Simulation summary

We ran r2SCAN+D3(BJ) on YBi₃S₄Se₂ (Pm, no. 6) and found that its electron effective mass is 0.31 mₑ.
When Ta₂Ru₂CN (Pm, no. 6) is calculated with HSE06, the calculated VBM–CBM gap is 0.00 eV.
When RbLi₂CuS₂ (I4/mmm, no. 139) is calculated with PBEsol (remark: doubtful), the electron effective mass is 0.44 mₑ.
We ran PET-OMat-S (machine-learned potential) on strontium thioaluminate (I422, no. 97) (+1.6% (110) biaxial strain) and found that its volume is 24.6 Å^3/atom.